Calculated properties

Q: What does r2SCAN+U+rVV10 give for Cs2TlVI6 in C2/m?
A: The V–I nearest-neighbor distance is 2.78 Å, the Tl–I nearest-neighbor distance is 3.28 Å and the Cs–I nearest-neighbor distance is 3.87 Å.

Task: estimate the r2SCAN+rVV10 result for SbHBrCl6 in P1.
Answer: H–Cl nearest-neighbor distance 1.31 Å, Sb–Cl nearest-neighbor distance 2.36 Å and Br–Cl nearest-neighbor distance 2.38 Å